{"formula": "amorphous InGaZnO4 (a-InGaZnO4)", "case": "O atom (bonded to 1 In, 2 Ga and 1 Zn; 3.18 Å from the defect) at an O vacancy (charge 0; the missing O was bonded to 1 In and 3 Zn; nearest metals Zn at 1.7 Å, Zn at 1.9 Å, In at 2.0 Å, Zn at 2.5 Å and Ga at 3.5 Å)", "xc": "LAK on r2SCAN geometries", "remark": "such values missed their lab check; a learned potential made the glass; it may ionize in a larger cell", "oxygen-17 quadrupolar coupling C_Q [MHz]": 1.42}
{"formula": "amorphous indium gallium oxide with an atomic In:Ga ratio of 1:5", "case": "O atom (bonded to 3 Ga at 1.85 to 1.89 Å), defect-free, melt-quenched sample 2", "xc": "HSE06 on r2SCAN geometries", "remark": "such values missed their lab check; a learned potential made the glass", "oxygen-17 quadrupolar coupling C_Q [MHz]": 4.78}
{"formula": "In-Ga-Zn oxide (amorphous, 1:2:1 metal atomic ratio)", "case": "O atom (bonded to 2 In and 1 Ga at 1.86 to 2.17 Å), defect-free, melt-quenched sample 3", "xc": "r2SCAN with semicore states", "remark": "such values missed their lab check; a learned potential made the glass", "oxygen-17 quadrupolar coupling C_Q [MHz]": 3.76}
{"formula": "In-Ga-Zn oxide (amorphous, 3:1:1 metal atomic ratio)", "case": "O atom (bonded to 3 In and 1 Ga at 1.98 to 2.25 Å), defect-free, melt-quenched sample 1", "xc": "r2SCAN with semicore states", "remark": "such values missed their lab check; a learned potential made the glass", "oxygen-17 quadrupolar coupling C_Q [MHz]": 2.20}